Crystal & Case & Method & Remark & Initial-state O 1s core-level binding energy shift relative to the O average in the defect-free film [eV] & Initial-state oxygen 1s core-electron binding energy minus that of the same atom without the defect [eV] \\
\hline
amorphous InGaZnO4 (cooled at 270 K/ps) & O atom (bonded to 1 In, 1 Ga and 2 Zn; 3.35 Å from the defect) at interstitial H (charge -1; as a hydroxyl; nearest metals Ga at 2.2 Å, In at 2.6 Å, In at 2.6 Å, Zn at 2.9 Å and In at 3.4 Å) & DFT (r2SCAN) & not checked against measurements; a learned potential made the glass; it may ionize in a larger cell; metals trap two of the electrons, and in HSE06 such forms are almost never as stable as charge +1; without the cell's charged background, about 0.2 eV higher per unit of positive charge; with the core hole its sign may differ & 0.25 & 0.04 \\